First-principles data

compound & space group & system & theory & remark & result \\
\hline
MoFeIrGe & F-43m & - & r2SCAN meta-GGA & not the ground state & C12 190.2 GPa; C44 92.93 GPa; largest single-site spin moment (m_max) 2.965 Bohr magnetons; Hill-averaged Poisson ratio 0.343; longitudinal wave velocity of the polycrystalline aggregate 5.278 km s⁻¹; transverse sound velocity v_t of the polycrystalline aggregate 2.579 km s⁻¹ \\
Au2AlGaO4 & R-3m & - & MACE-MPA-0+D3(BJ) (machine-learned potential) & - & B_0 161 GPa \\
3R-niobium(IV) sulfide & - & under 2 GPa & r2SCAN+D3(BJ) & - & DOS near E_F (about ±0.2 eV) 0.907 states/eV per atom; avg. Fermi velocity v_F 2.319 10⁵ m/s \\
Y3Pd2Al7 & R-3m & +2% uniaxial strain along [0001], other dimensions held & DFT (PBEsol) & - & DOS near E_F (about ±0.4 eV) 0.488 states/eV per atom; strain energy E_s 4.207 meV per atom; uniaxial stress (tension positive) 3.714 GPa \\